First-principles data

r²SCAN+SOC predicts that orthorhombic ordered W0.375Mo0.625N [Pmm2, #25] (ordered Pmm2 structure with 44% unlike-atom pairs) has a D(E) averaged from about 0.4 eV below to about 0.4 eV above EF of 0.355 states/eV per atom.
RPBE+SOC gives Ga3N2P [P63mc] a D(E) averaged from about 0.4 eV below to about 0.4 eV above EF of 0.059 states/eV per atom.
r²SCAN predicts that PbHfCl6 [Pmma] (remark: doubtful) has a D(E) averaged from about 0.4 eV below to about 0.4 eV above EF of 0.292 states/eV per atom.
DFT-LDA predicts that orthorhombic CoMgO2 [Pmmm, #47] (biaxial ε∥ = +2%, (100) plane) (remark: doubtful) has a D(E) averaged from about 0.4 eV below to about 0.4 eV above EF of 0.705 states/eV per atom.
rSCAN gives CsTe2S6 [R-3m] a D(E) averaged from about 0.4 eV below to about 0.4 eV above EF of 0.448 states/eV per atom.
PBE+D3(BJ) predicts that trigonal MoW2NbSe8 [P3m1, #156] (biaxial ε∥ = -3.6%, (0001) plane) has a D(E) averaged from about 0.4 eV below to about 0.4 eV above EF of 0.265 states/eV per atom, an elastic strain energy of 38.60 meV atom⁻¹ and an average in-plane normal stress (+ tensile, − compressive) of -8.784 GPa.
GGA-PBEsol predicts that Mn4O5 [Cmcm] (remark: not the ground state) has a D(E) averaged from about 0.4 eV below to about 0.4 eV above EF of 0.438 states/eV per atom, a spin polarization ratio near the Fermi energy of 60.41 % and a maximum local spin moment of 4.479 μB.
GGA-PBE gives monoclinic ordered Hf0.5Zr0.5N [C2/m, #12] (R-3m atomic arrangement) a D(E) averaged from about 0.4 eV below to about 0.4 eV above EF of 0.300 states/eV per atom.
GGA-PBE predicts that Hf2ZrCN2 [C2] has a D(E) averaged from about 0.4 eV below to about 0.4 eV above EF of 0.267 states/eV per atom.
LAK predicts that PtPb2 [P31m] has a D(E) averaged from about 0.4 eV below to about 0.4 eV above EF of 0.510 states/eV per atom.
PBE+D3(BJ) predicts that trigonal SnVTi2Se8 [P-3m1, #164] has a D(E) averaged from about 0.4 eV below to about 0.4 eV above EF of 0.420 states/eV per atom, a spin polarization ratio near the Fermi energy of 33.31 % and a maximum local spin moment of 1.231 μB.
r²SCAN predicts that WHf3O8 [P2/m] (on the lattice of WRu3O8) has a D(E) averaged from about 0.4 eV below to about 0.4 eV above EF of 0.383 states/eV per atom.
r²SCAN gives tetragonal Ni2Pt [I4/mmm, #139] a D(E) averaged from about 0.4 eV below to about 0.4 eV above EF of 1.068 states/eV per atom, a spin polarization ratio near the Fermi energy of -64.11 % and a maximum local spin moment of 0.777 μB.
GGA-PBEsol gives HfTi7N4 [Imm2] a D(E) averaged from about 0.4 eV below to about 0.4 eV above EF of 0.499 states/eV per atom.
GGA-PBEsol predicts that orthorhombic WHfSe5 [Pmn2_1, #31] (external pressure of 2.5 GPa) has a D(E) averaged from about 0.4 eV below to about 0.4 eV above EF of 0.466 states/eV per atom.
GGA-PBEsol predicts that orthorhombic NbIr2RuO8 [Cmm2, #35] (biaxial ε∥ = -0.5%, (001) plane) has a D(E) averaged from about 0.4 eV below to about 0.4 eV above EF of 0.424 states/eV per atom, an elastic strain energy of 0.658 meV atom⁻¹ and an average in-plane normal stress (+ tensile, − compressive) of -1.664 GPa.